| formula | system | functional | remark | result |
|---|---|---|---|---|
| gas-phase protolysis Ni(tmeda)Cl2 + N2H4 → Ni(NH2NH)(tmeda)Cl + HCl | tmeda: tetramethylethylenediamine | ωB97X-D3(BJ) | a ground state's spin is unsure | Ni-N bond length in the first product (bond formed by the reaction) 1.95 Å; Mayer bond order of the new Ni-N bond in the first product 0.97; q_Ni (Hirshfeld, product 1) 0.23 e |
| Ni(CH2CHCH2)2 + N2H4 → Ni(CH2CHCH2)(NH2NH) + CH3CHCH2 (gas-phase protonolysis) | - | ωB97X-D3(BJ) | - | Ni-N bond length in the first product (bond formed by the reaction) 1.85 Å; Mayer bond order of the new Ni-N bond in the first product 1.30; q_Ni (Hirshfeld, product 1) 0.09 e; length of the newly formed H–C bond in the second product 1.10 Å; Mayer bond order of the new H-C bond in the second product 0.96 |
| gaseous Ni(N2)⁺ | doublet, cation of: (dinitrogen)nickel | ωB97X-D3(BJ) | - | center–ligand internuclear distance R(Ni–N) 1.963 Å |